DFT results

At the rev-vdW-DF2 level, Ca2AgAl7 (space group P-4m2, #115) (in the unit cell of La2AgAl7) shows a near-Fermi-level density of states (DOS, window half-width ≈ 0.2 eV) of 0.269 states/eV per atom.

At the r2SCAN meta-GGA level, Na3TeF (space group Pm-3m) (-2.4% biaxial strain in the (001) plane) shows a calculated direct band gap of 3.356 eV.

According to r2SCAN meta-GGA, A15 V3Au (+2.4% (001) biaxial strain, out-of-plane dimension fixed) has a mean NN distance of 2.506 Å, a shortest V nearest-neighbour distance of 2.420 Å and a d_max from V to its first coordination shell of 3.032 Å.

According to N12-SX, NbRhSn (space group F-43m, #216) has a calculated direct band gap of 1.808 eV.

At the HSE06 hybrid DFT level, Cs5F4I (space group C2/m, #12) shows a lowest zone-center optical phonon frequency (negative if imaginary) of 25.79 cm-1.

According to PET-MAD-S 1.6 (machine-learned potential), BeZnS2 (space group P-4m2, #115) has a bulk modulus B of 83 GPa.

At the r2SCAN meta-GGA level, MgTi2O5 (space group Cmcm) (on the lattice of MgHf2O5) shows a mean NN distance of 1.966 Å and a mean bond length between the Ti site and its 6 nearest neighbours of 2.063 Å.

According to r2SCAN meta-GGA, SrCuYSe3 (space group P2_1/m, #11) has an effective mass of electrons of 0.51 m0.

According to DFT (PBEsol), Cd3Zn2Te5 (space group Imm2) has a vt (polycrystal) of 1.724 km/s and a Debye characteristic temperature from elastic data of 182.2 K.

At the DFT (PBEsol) level, TiW (space group Fd-3m, #227) (in the unit cell of VW) (remark: without LO-TO splitting) shows a highest Γ-point phonon frequency of 284 cm-1.

According to PET-MAD-S 1.6 (machine-learned potential), AuCd-type MoPt (+0.5% [001] uniaxial strain) has an E(ε) − E(0) of 0.462 meV atom⁻¹ and a uniaxial stress (tension positive) of 1.949 GPa.

At the r2SCAN meta-GGA level, CaFeS2O8 (space group C2/m, #12) shows a largest on-site spin moment of 3.538 μB.

At the PET-OMAD-S (machine-learned potential) level, WNb3C4 (space group P-6m2) shows a mean atomic volume of 11.0 Å^3/atom.

At the LAK level, Ca4Al3GaO10 (space group C2/m) (remark: doubtful: it includes the strain energy of another functional's geometry) shows an alloy formation enthalpy from the Fmmm parent compounds Ca2Al2O5 and Ca2Ga2O5 of 2.925 meV atom⁻¹.

At the SCAN level, Ti6N (space group P-31m, #162) shows a mean atomic volume of 15.3 Å^3/atom.

According to DFT (PBEsol), CdZn3Se2Te2 (space group Pm, #6) has a hole effective mass (harmonic mean over directions) of 0.175 m0.